Calculated properties

* Si(111):Cl, reaction GeH4(g) + Cl* → GeH3* + HCl(g) (exchange with a surface group; the two bonds swap partners) at a surface Si atom, simulation cell of area 1.15 nm²: r2SCAN+rVV10 saddle-point distance R(Ge···Si) of the bond formed in the reaction 2.90 Å, saddle-point distance R(H···Cl) of the bond formed in the reaction 1.80 Å, TS bond length of the scissile Ge-H bond 1.76 Å, TS bond length of the scissile Si-Cl bond 3.14 Å, lower limit of the transition-state imaginary vibrational frequency 640 1/cm
* otherwise H-covered Si(001)-2×1, with one As atom just under the site, reaction Ge2H6(g) → GeH3* + GeH3* (dissociative adsorption) at the two atoms of one dimer (bare Si and bare Si), 2.36 nm² cell: r2SCAN+rVV10 TS bond distance Ge-Si, shorter of the two bonds formed in the reaction 2.61 Å, TS bond distance Ge-Si, longer of the two bonds formed in the reaction 3.85 Å, R(Ge-Ge) in the transition-state geometry, bond broken 2.56 Å, lower limit of the transition-state imaginary frequency 138 1/cm